First-principles data

clean Al(111), surface Al atom (bonded to 2 Al, and to 3 F and Cl of the adsorbate; 1.9 Å above the adsorbate-free surface's top heavy atom) beside reacted ClF3 (split into Cl (on Al) and 3 × F (on Al)), adsorbed at a surface density of 0.91 × 10¹⁴ per cm² by r2SCAN+rVV10 (remark: other products may be lower) -> Al-Al bond length (min) 2.80 angstrom, d$_{max}$(Al–Al) 2.95 angstrom, distance from Al to the nearest F atom of the adsorbate 1.65 angstrom, distance from Al to its farthest bonded F neighbour in the adsorbate 1.89 angstrom, Al–Cl(ads) bond length 2.34 angstrom